Calculated properties

Task: estimate the DFT-r2SCAN result for ordered Sn0.875Ge0.125O2 (Immm).
Answer: κL along the highest-κ direction at 300 K (r2SCAN, BTE) 28.99 W/m·K

Q: What does DFT-r2SCAN give for Cu2MnS3 (Fdd2)?
A: The photon-energy span of the optically clear window above the lowest-lying plasmon mode is 0.16 eV, the width of the photon-energy interval showing hyperbolic behaviour is 0.00 eV, the C* is 19, the perceptual lightness L* is 48, the redness (a*) is -12 and the yellowness (b*) is -16.

Task: estimate the r2SCAN+DMFT at 600 K, paramagnetic, with an assumed rate for phonons result for Ba4Cu3Mn2O4S4 (Ibam) (double counting: following, bands: r2scan, kelvin: 600).
Answer: DMFT-calculated dc resistivity in the PM phase at 600 K 2060 uOhm cm and DMFT thermopower in the paramagnetic state at 600 K -1.5 μV K⁻¹

Task: estimate the DFT-PBEsol result for ZrNb2C3 (P-3m1).
Answer: ωln 32.9 meV, London penetration depth λL in the clean limit 45 nm, clean-limit coherence length 102 nm, superconducting gap variation over the Fermi surface 17 % and product λ⟨ω²⟩ of EPC constant and mean square phonon frequency 1229 meV²